[HSE06 on r2SCAN geometries] amorphous InGaZnO4 of low density (5.53 g/cm³), O atom (bonded to 1 In, 1 Ga and 1 Zn; to 2 In, 1 Ga and 1 Zn without the defect; 1.72 Å from the defect) at an O vacancy (charge +2; the missing O was bonded to 2 Ga and 1 Zn; nearest metals Ga at 1.8 Å, Zn at 2.0 Å, Ga at 2.1 Å, Ga at 3.3 Å and Ga at 3.7 Å) (remark: such values missed their lab check; a learned potential made the glass): nuclear quadrupole coupling constant C_Q of ¹⁷O = 5.60 MHz
[LAK on r2SCAN geometries] In2O3 in the amorphous phase, O atom (bonded to 3 In at 2.06 to 2.12 Å), quenched structure 3, no defects (remark: such values missed their lab check; a learned potential made the glass): nuclear quadrupole coupling constant C_Q of ¹⁷O = 3.35 MHz
[r2SCAN] non-crystalline In–Ga–Zn oxide with [In]:[Ga]:[Zn] = 1:3:2, O atom (bonded to 2 In and 1 Ga at 1.80 to 2.09 Å), quenched structure 4, no defects (remark: such values missed their lab check; a learned potential made the glass): nuclear quadrupole coupling constant C_Q of ¹⁷O = 4.39 MHz, electric-field-gradient (EFG) asymmetry η = 0.23
[HSE06 on r2SCAN geometries] gallium zinc oxide (amorphous, 2 Ga per 1 Zn), O atom (bonded to 3 Ga and 1 Zn; 3.23 Å from the defect) at interstitial H (charge -1; as H on metal; nearest metals Zn at 1.7 Å, Zn at 1.8 Å, Zn at 1.9 Å, Ga at 3.1 Å and Ga at 3.5 Å) (remark: such values missed their lab check; a learned potential made the glass; usually not the lowest form at this charge; includes a lasting rearrangement of the glass): nuclear quadrupole coupling constant C_Q of ¹⁷O = -1.95 MHz
[r2SCAN] amorphous In-Ga-Zn oxide (In:Ga:Zn = 1:2:1), O atom (bonded to 1 Ga and 2 Zn; 3.64 Å from the defect) at an O vacancy (charge 0; the missing O was bonded to 1 In, 2 Ga and 1 Zn; nearest metals In at 1.4 Å, Ga at 1.8 Å, Zn at 2.5 Å, Ga at 2.5 Å and Ga at 3.5 Å) (remark: such values missed their lab check; a learned potential made the glass): nuclear quadrupole coupling constant C_Q of ¹⁷O = 5.57 MHz, electric-field-gradient (EFG) asymmetry η = 0.43
[LAK on r2SCAN geometries] amorphous In-Ga oxide (In:Ga = 1:2), O atom (bonded to 1 In and 2 Ga at 1.83 to 2.11 Å), defect-free, quenched sample 1 (remark: such values missed their lab check; a learned potential made the glass): nuclear quadrupole coupling constant C_Q of ¹⁷O = 4.55 MHz
[r2SCAN] amorphous In-Ga oxide (In:Ga = 3:1), O atom (bonded to 3 In and 1 Ga; 2.77 Å from the defect) at interstitial H (charge -1; as H on metal; nearest metals Ga at 1.5 Å, Ga at 3.0 Å, In at 3.0 Å, Ga at 3.1 Å and Ga at 3.2 Å) (remark: such values missed their lab check; a learned potential made the glass; usually not the lowest form at this charge): nuclear quadrupole coupling constant C_Q of ¹⁷O = 3.42 MHz, electric-field-gradient (EFG) asymmetry η = 0.13
[r2SCAN] gallium zinc oxide (amorphous, 1 Ga per 5 Zn), O atom (bonded to 1 Ga and 3 Zn; 2.94 Å from the defect) at interstitial H (charge +1; as a hydroxyl; nearest metals Ga at 2.3 Å, Zn at 2.6 Å, Ga at 2.7 Å, Zn at 2.9 Å and Zn at 3.1 Å) (remark: such values missed their lab check; a learned potential made the glass): nuclear quadrupole coupling constant C_Q of ¹⁷O = -3.47 MHz, electric-field-gradient (EFG) asymmetry η = 0.21
[HSE06 on r2SCAN geometries] amorphous In-Ga-Zn oxide (In:Ga:Zn = 3:1:1), O atom (bonded to 3 In and 1 Zn; 2.81 Å from the defect) at an O vacancy holding one H (charge +1; as H on metal; the missing O was bonded to 2 In and 2 Zn; nearest metals Zn at 2.0 Å, In at 2.1 Å, In at 2.4 Å, Zn at 2.6 Å and Zn at 3.1 Å) (remark: such values missed their lab check; a learned potential made the glass): nuclear quadrupole coupling constant C_Q of ¹⁷O = 2.46 MHz
[LAK on r2SCAN geometries] gallium zinc oxide (amorphous, 5 Ga per 1 Zn), O atom (bonded to 3 Ga; to 3 Ga and 1 Zn without the defect; 2.51 Å from the defect) at an O vacancy holding one H (charge -1; as H on metal; the missing O was bonded to 3 Ga; nearest metals Ga at 1.3 Å, Ga at 2.0 Å, Ga at 2.4 Å, Ga at 3.0 Å and Ga at 3.5 Å) (remark: such values missed their lab check; a learned potential made the glass; metals trap two of the electrons, and in HSE06 such forms are almost never as stable as charge +1): nuclear quadrupole coupling constant C_Q of ¹⁷O = 4.95 MHz
[LAK on r2SCAN geometries] amorphous In-Ga-Zn oxide (In:Ga:Zn = 1:1:4), O atom (bonded to 1 In, 1 Ga and 1 Zn; 3.58 Å from the defect) at an O vacancy (charge +2; the missing O was bonded to 1 In, 1 Ga and 1 Zn; nearest metals Ga at 1.9 Å, In at 2.1 Å, Zn at 2.3 Å, Zn at 3.2 Å and Zn at 3.3 Å) (remark: such values missed their lab check; a learned potential made the glass; includes a lasting rearrangement of the glass; the sign means little, as η is near 1): nuclear quadrupole coupling constant C_Q of ¹⁷O = -2.75 MHz
[r2SCAN] non-crystalline In–Ga–Zn oxide with [In]:[Ga]:[Zn] = 4:1:1, O atom (bonded to 3 In; 1.74 Å from the defect) at interstitial H (charge +1; as a hydroxyl; nearest metals In at 2.6 Å, In at 2.6 Å, In at 2.7 Å, In at 3.2 Å and In at 3.5 Å) (remark: such values missed their lab check; a learned potential made the glass; the structure isn't a minimum in HSE06; the sign means little, as η is near 1): nuclear quadrupole coupling constant C_Q of ¹⁷O = -4.00 MHz, electric-field-gradient (EFG) asymmetry η = 0.92